With r2SCAN, we obtain for Zn4S3Se (P-4m2) (at 4 GPa) (remark: without LO-TO splitting) a highest optical phonon frequency at Γ of 348 1/cm.
With PET-OMat-S (machine-learned potential), we obtain for YHfB4 (P6/mmm) an E_f of -0.81 eV per atom.